According to r2SCAN+rVV10, Ca3LaCu3O6Cl2 (space group I4mm) has a D_calc of 4.89 g/cm³, a formation energy ΔEcp relative to the most competing phases of 62 meV per atom, an atomisation energy per atom of 5.19 eV per atom and a DOS at the Fermi level of 0.10 per eV per atom.
At the r2SCAN level, the (131) face of Mn2Co3Al (space group Cmmm) shows a work function of 4.62 eV.
According to r2SCAN, Li3Ga7N8 (space group Pmc21) has a total magnetic moment per atom of 0.00 μB per atom.
At the r2SCAN level, RhIn2 (space group P4/mmm) shows a formation energy from the elements of -0.42 eV per atom.
At the r2SCAN level, AlF3 (space group Pmmn) shows a formation energy from the elements of -3.84 eV per atom. Experiment gives AlF3 (hexagonal, R-3c) a formation enthalpy of -1510.4 kJ/mol (298 K).
At the r2SCAN level, WCo6Ga (space group Fm-3m) shows a total magnetic moment per atom of 0.00 μB per atom.
According to r2SCAN, NaLi5Co8Al10 (space group P4mm) has a D_calc of 3.85 g/cm³, a formation energy ΔEcp relative to the most competing phases of 44 meV per atom, an atomisation energy per atom of 3.80 eV per atom and a DOS at the Fermi level of 0.30 per eV per atom.
At the HSE06 level, MgAl2GeP4 (space group Pc) shows a calculated Eg^dir of 2.11 eV and a calculated fundamental gap including spin–orbit effects of 1.87 eV.
At the r2SCAN level, Zr8Rh7Bi8 (space group P-42m) shows a volume per atom of 22.5 Å³ per atom.
According to HSE06, ZnWN2 (space group P63/mmc) has a formation energy from the elements of -0.32 eV per atom.
According to r2SCAN+U, Ba4Mn4MoO3(PO4)(P2O7)3 (space group P1) has a G of 24 GPa and a Young's modulus of 63 GPa.
According to r2SCAN, HfWC2 (space group P63/mmc) has a G of 224 GPa and a Young's modulus of 546 GPa.